With r2SCAN+rVV10, we obtain for CuAu (101) in contact with CaMoO4 (001) (remark: this method failed a lab check: a work of adhesion's change between two substrates) an ideal work of separation of 0.50 J/m², a work of adhesion (lesser of the work of separation and twice the metal surface energy) of 0.50 J/m² and a θc of 130 °.

With r2SCAN+rVV10, we obtain for tetragonal MoO2 (100) on top of perovskite NdScO3 (001) (remark: this method failed a lab check: work of separation) an ideal work of separation of 1.28 J/m².

With r2SCAN+rVV10, we obtain for cubic Ca3SnO (100) on top of aragonite-type NdBO3 (101) an ideal work of separation of 1.11 J/m², a shortest nearest-neighbour distance across the interface of 2.22 Å and an interface dipole of 0.70 eV.

Calculations on cubic Ca (110) on top of cubic CoAl (110) with r2SCAN+rVV10 yield an ideal work of separation of 2.09 J/m², a shortest nearest-neighbour distance across the interface of 2.47 Å and a work function of the film minus that of the substrate of -2.10 eV.

With r2SCAN+rVV10, we obtain for cubic CsF (100) on top of tetragonal LuPO4 (110) an ideal work of separation of 0.62 J/m², a shortest nearest-neighbour distance across the interface of 2.10 Å and an interface dipole of -2.85 eV.

Calculations on L12 VRh3 (100) on top of tetragonal SrTiN2 (001) with r2SCAN+rVV10 (remark: this method failed a lab check: work of separation) yield an ideal work of separation of 2.09 J/m².

Calculations on TaN (10-10) [P-6m2] on top of hexagonal La10Si8O3 (10-10) with r2SCAN+rVV10 yield an ideal work of separation of 1.83 J/m², a shortest nearest-neighbour distance across the interface of 1.86 Å and a work function of the film minus that of the substrate of 2.44 eV.

With r2SCAN+rVV10, we obtain for fcc Al (111) on top of rhombohedral Al2O3 (0001) (remark: this method failed a lab check: work of separation) an ideal work of separation of 1.05 J/m².

With r2SCAN+rVV10, we obtain for C15 MgCu2 (110) on top of η′-Cu6Sn5 (100) an ideal work of separation of 2.66 J/m², a shortest nearest-neighbour distance across the interface of 2.46 Å and a work function of the film minus that of the substrate of -0.52 eV.

Calculations on monoclinic Ga4GeO8 (20-1) on top of hexagonal PbI2 (0001) [4H polytype] with r2SCAN+rVV10 yield an ideal work of separation of 0.21 J/m², a shortest nearest-neighbour distance across the interface of 2.61 Å and an interface dipole of 0.15 eV.

With r2SCAN+rVV10, we obtain for hexagonal La (0001) on top of tetragonal NbP (103) an ideal work of separation of 2.95 J/m², a shortest nearest-neighbour distance across the interface of 2.81 Å and a work function of the film minus that of the substrate of -1.62 eV.

Calculations on fcc Ag (111) on top of MAX-phase Zr2InN (0001) with r2SCAN+rVV10 yield an ideal work of separation of 3.11 J/m², a shortest nearest-neighbour distance across the interface of 2.77 Å and a work function of the film minus that of the substrate of 0.00 eV.